{"formula": "clean TiN(100) with adsorbed NF₃", "case": "coverage 0.86 per nm², intact", "xc": "r2SCAN+rVV10", "remark": "the program warned about an electronic state; at best metastable, as a reacted form is lower in r2SCAN+rVV10", "shortest bond from adsorbate N to surface Ti [Å]": 2.39, "largest change in F-N bond length on adsorption [Å]": 0.007}
{"formula": "HNEt2 adsorbed on bare C54-TiSi2(001)", "case": "coverage 0.64 per nm², intact", "xc": "rev-vdW-DF2", "remark": "the thin slab distorts; the surface is metastable, as it has a lower form", "shortest bond from adsorbate N to surface Ti [Å]": 2.31}